reaction Ir(MeCp)(cod)* → Ir(cod)* + (MeCp)* on Ir(211), cod: 1,5-cyclooctadiene by harmonic transition-state theory on r2SCAN+rVV10//rev-vdW-DF2 (remark: the same calculation in rev-vdW-DF2 missed its lab check on barriers; an adsorbate's ring lies on the surface, and has nearly left its metal) => log10(kf/s⁻¹) at 200 °C 10.5, log10(kf/s⁻¹) at 300 °C 10.9, log10(kf/s⁻¹) at 400 °C 11.2
the reaction Ru(hfac)2(CO)2* → Ru(CF3C(O)CC(CF3)O)(hfac)(CO)2* + H* on Ru(0001) precovered with 23.9 B per nm², 1.59 nm² cell, hfac: hexafluoroacetylacetonate by harmonic transition-state theory on r2SCAN+rVV10//rev-vdW-DF2 (remark: the same calculation in rev-vdW-DF2 missed its lab check on clean surfaces' barriers; the barrier may be too high, as the path starts above the reactants' lowest state; the search may have missed a lower arrangement of the layer; may be too fast, as any rise to the separated fragments isn't counted) => log10(kf/s⁻¹) at 200 °C 0.0, log10(kf/s⁻¹) at 300 °C 2.3, log10(kf/s⁻¹) at 400 °C 3.9, log10 of the reactive uptake coefficient per gas-surface collision at T = 300 °C -6.2
the reaction Rh(C2H4)2(acac)* → Rh(C2H4)(acac)* + C2H4* on Rh(111) precovered with 10.2 Si per nm², 1.57 nm² cell, acac: acetylacetonate by harmonic transition-state theory on r2SCAN+rVV10//rev-vdW-DF2 (remark: the same calculation in rev-vdW-DF2 missed its lab check on clean surfaces' barriers; the surface itself rearranges; a bond is so stretched that an adsorbate may be little more than its pieces; an adsorbed state may be short-lived; no saddle was found on the path; the slab's lower magnetic state isn't used; may be too fast, as any rise to the separated fragments isn't counted; further bonds break past the saddle) => log10(kf/s⁻¹) at 200 °C 8.3, log10(kf/s⁻¹) at 300 °C 9.7, log10(kf/s⁻¹) at 400 °C 10.7
*MoOF4 → *MoOF3 + *F on Mo(110) predosed with fluorine to 10.7 atoms nm⁻², 1.12 nm² cell by harmonic transition-state theory on optB88-vdW//rev-vdW-DF2 (remark: the same calculation in rev-vdW-DF2 missed its lab check on clean surfaces' barriers; the layer rearranges into a higher form than its reference, and a lower one may exist; an adsorbed state may be short-lived; the layer has a lower arrangement that the search missed; may be too fast, as any rise to the separated fragments isn't counted) => log10(kf/s⁻¹) at 200 °C 11.1, log10(kf/s⁻¹) at 300 °C 11.4, log10(kf/s⁻¹) at 400 °C 11.6